saddle point for the gas-phase TiF4 + SiH2Cl2 → Ti(SiHCl2)F3 + HF silylation reaction, singlet path / ωB97X-D3(BJ) / Ti···F separation in the bond undergoing cleavage: 2.04 Å / Mayer bond order (MBO) of the Ti–F bond being broken: 0.44 / H···Si separation in the bond undergoing cleavage: 1.91 Å / Mayer bond order (MBO) of the H–Si bond being broken: 0.23 / bond-forming Ti···Si distance: 2.73 Å / MBO(Ti···Si) for the bond being formed: 0.68